First-principles data

| Crystal | Space group | System | Theory | Remark | Specific surface energy [J/m^2] |
|---|---|---|---|---|---|
| V₃Pt | Pm3̄m, no. 221 | (100) slab | PBE | - | 2.51 |
| CsCl-type ruthenium aluminide | - | (110) slab | r2SCAN | - | 2.44 |
| BaPt | P6̄m2, no. 187 | (101̄0) slab | PBE | may be polar | 0.30 |
| CdSb2O6 | P-31c | (0001) surface | r2SCAN+rVV10 | may be polar | 2.45 |
| BaRh | Pnma, no. 62 | (101) slab | r2SCAN | - | 0.51 |
| antiperovskite Ca₃SnO | - | (110) slab | r2SCAN | - | 0.95 |
| Cs₂CuAuS₂ | C2/m, no. 12 | (010) slab | r2SCAN+rVV10 | - | 0.28 |
| ZrCuGa | P6₃/mmc, no. 194 | (101̄3) slab | r2SCAN | - | 1.73 |
| K2W3P3 | P-6m2 | (10-10) surface, another cut | PBE | - | 0.37 |
| PbGeS₂ | P1, no. 1 | (001) slab | r2SCAN+rVV10 | - | 0.25 |
| delafossite AgScO2 | R-3m | (0001) surface | r2SCAN+rVV10 | - | 1.59 |
| Pb₂BiTe₄ | R3̄m, no. 166 | (0001) slab | r2SCAN | - | 0.10 |